First-principles data

Formula; System; Functional; Remark; Result
Mg_6 cluster adsorbed on Ir(111); unreacted adsorbed state; RPBE; the same calculation in r2SCAN+rVV10 missed its lab check; E(heaped or upright) − E(flat-lying) 1.05 eV
a shorted capacitor of tetragonal (P42/nmc) Hf0.5Zr0.5O2 (100) between O-ended IrO2(100) electrodes; 8 cation planes thick, ordered alloy, clamped to the polar phase's lattice, pseudocubic indices, fourfold axis in the plane along the polar phase's long axis, rutile IrO2 strained to fit the film, abrupt single-domain model; spin-polarized r2SCAN+rVV10 on geometries relaxed without spin; "not checked against measurements; an electrode reconstructed; the reference film became distorted at an interface"; relative energy E_rel (reference: same electrode/film/electrode stack with a polar film) -15 meV per formula unit
hexagonal germanium dioxide; interstitial Cu atom, in the lowest-lying minimum on its diffusion path; HSE06; "a rival form or path lies close; not checked against measurements"; "trace of the relaxation volume tensor for q = +2, EF at the VBM 3.5 Å3; relaxation volume at charge +2, Fermi level at the bottom of the conduction band 21.4 Å3"
amorphous 5:1:3 indium-gallium-zinc oxide; "O atom (bonded to 4 In; 3.06 Å from the defect) at an O vacancy holding one H (charge -1; as H on metal; the missing O was bonded to 2 In and 2 Zn; nearest metals In at 1.7 Å, In at 2.0 Å, Zn at 2.3 Å, Zn at 2.9 Å and Ga at 3.6 Å)"; LAK on r2SCAN geometries; "such values missed their lab check; a learned potential made the glass; it may ionize in a larger cell; metals trap two of the electrons, and in HSE06 such forms are almost never as stable as charge +1"; ¹⁷O C_Q -2.29 MHz
gaseous Pb(OH)2; name: dihydroxolead; binary-encounter-Bethe (BEB) theory on G0W0 levels//ωB97X-D3(BJ); "not checked against measurements; too low, as an outer core shell is left out"; "total ionisation cross section σ_ion for 100 eV electrons 8.21 Å²; total ionisation cross section σ_ion for 200 eV electrons 6.64 Å²; total ionisation cross section σ_ion for 500 eV electrons 3.96 Å²; total ionisation cross section σ_ion for 1000 eV electrons 2.41 Å²"
amorphous 3:2:1 indium-gallium-zinc oxide; "O atom (bonded to 3 In and 1 Ga; 2.80 Å from the defect) at an O vacancy holding one H (charge +1; as H on metal; the missing O was bonded to 2 In and 2 Ga; nearest metals Ga at 1.8 Å, Ga at 2.1 Å, In at 2.5 Å, In at 2.6 Å and In at 3.6 Å)"; r²SCAN; "not checked against measurements; a learned potential made the glass; without the cell's charged background, about 0.2 eV higher per unit of positive charge; with the core hole its sign may differ"; "initial-state O 1s core-level shift (CLS) from the mean O binding energy in the defect-free film -0.03 eV; defect-induced initial-state shift in the O 1s binding energy of the same atom 0.17 eV"
SrTiO3 in the perovskite structure with 6 Nd and 6 Al substituting for Sr and Ti, respectively, per 8 f.u.; one quasi-random cell, stress-free, space group Amm2, pseudocubic axes a ≤ b ≤ c; GGA-PBEsol; the same calculation in PBEsol on the r2SCAN+rVV10 structure missed its lab check; "electronic dielectric constant along a 4.90; electronic dielectric constant ε∞ along b 4.90; optical-frequency dielectric constant for E ∥ c 4.90"
wurtzite aluminum nitride; complex formed by a Si-on-Al substitution and a vacant Al site, charge -1, spin 1/2, about C1 symmetry, nucleus: N with 3 Al at 1.87 to 1.88 Å, with the most spin; HSE06; -; "a_iso(¹⁴N) 29.4 MHz; dipolar hyperfine coupling T of ¹⁴N (A∥ = A_iso + 2T) 37.4 MHz; e²Qq/h (¹⁴N) 5.51 MHz; ηQ 0.04; Voronoi spin population of the atom 0.830 electrons; s contribution to the site's PAW-sphere spin magnetisation 0.021 electrons"
2H-phase MoS2 (P63/mmc) with 1.56% P-for-S substitution (dopant concentration 5.8×10²⁰ cm⁻³); layered bulk, ordered array of neutral dopants, undoped r2SCAN+rVV10 cell; r2SCAN+rVV10; not checked against measurements; "direction-averaged linear strain of the lattice at zero stress -0.141 %; c-axis strain εc for an unconstrained cell -0.709 %; lattice strain perpendicular to the c axis upon cell relaxation 0.142 %; linear lattice strain per unit dopant concentration -2.45 Å3; theoretical strain-only band gap change ΔEg on doping -0.041 eV"
adsorbed Si2H6 on tetragonal MoSi2(112) (Si termination, 14.5 F/nm² preadsorbed); slab cell with a surface area of 1.24 nm²; rev-vdW-DF2; "the surface itself rearranges; the layer rearranges into a lower form than its reference; may include a further rebuilding of the surface"; "longest Si-H bond length in the adsorbate 1.53 Å; intramolecular Si–Si bond length of the adsorbed species 2.35 Å"
polar orthorhombic (Pca21) Hf0.5Zr0.5O2 with Sc on 12.5% of the cation sites and compensating vacancies on 3.12% of the O sites; clamped to the polar phase's (111) plane at -2% biaxial strain, in its own lowest orientation, one quasi-random Hf14Zr14Sc4O62 cell; r2SCAN+rVV10; the best-oriented polar phase is strongly distorted; "ECN of Sc 6.3; mean interatomic distance from Sc to its bonded neighbors 2.130 Å; ECN of Hf 6.6; mean interatomic distance from Hf to its bonded neighbors 2.114 Å; ECN of Zr 6.6; mean interatomic distance from Zr to its bonded neighbors 2.137 Å"
indium zinc oxide (amorphous, 5 In per 1 Zn); "In atom (bonded to 5 O; 3.96 Å from the defect) at an O vacancy (charge +2; the missing O was bonded to 3 In; nearest metals In at 2.3 Å, In at 2.5 Å, In at 3.0 Å, In at 3.6 Å and In at 3.7 Å)"; LAK on r2SCAN geometries; "such values missed their lab check, which had only other elements; a learned potential made the glass; includes a lasting rearrangement of the glass"; C_Q(¹¹⁵In) 166 MHz
Ge(111) with a monolayer of H (one on each outermost Ge atom); "etch step (*Ge)GeCl3 → *GeCl + GeCl2(g) (GeCl2 leaving; once the site has reacted with 2 HCl), A_cell = 1.25 nm²"; RPBE//r2SCAN+rVV10; r2SCAN+rVV10 missed its lab check on barriers; "activation barrier 0.53 eV; effective barrier (largest energy rise from an earlier to a later state along the pathway, including desorption) 0.53 eV"
regular Si-O bond near the interface of SiO2 on Si0.5Ge0.5(001) strained to Si; 0.8 Å into the amorphous SiO2 from interface 1, total charge 0, reaction: among the atoms of Si-O + H2O, a step that breaks O-H and forms Si-O, Si-O and O-H; r2SCAN+rVV10; "one path at one site in one model; a more direct path may be much lower; not checked against measurements"; energy at the top of the minimum-energy path relative to the unreacted neutral site and isolated H2O 1.67 eV
SiH2I2* dissociation into SiH2I* and I* on the Si-terminated (112) surface of tetragonal WSi2 with 12.9 preadsorbed O atoms per nm²; slab cell with a surface area of 1.24 nm²; RPBE//rev-vdW-DF2; "the surface itself rearranges; may include a further rebuilding of the surface; only an estimate, as no saddle converged; it binds differently on the clean surface"; ΔEa,app (covered − clean), with gas-phase reference states 1.63 eV
elementary step *CH3CH(CH3)N → *CH3C(CH3)N + *H on the Ni/Si-terminated (010) facet of NiSi in the cell setting with b < a < c; -; harmonic transition-state theory on optB88-vdW//rev-vdW-DF2; the same calculation in rev-vdW-DF2 missed its lab check on barriers; "log10(kf/s⁻¹) at 200 °C 3.6; log10(kf/s⁻¹) at 300 °C 5.2; log10(kf/s⁻¹) at 400 °C 6.4; log10 of the reverse rate constant in s⁻¹ at 300 °C, per site at unit coverages 4.9"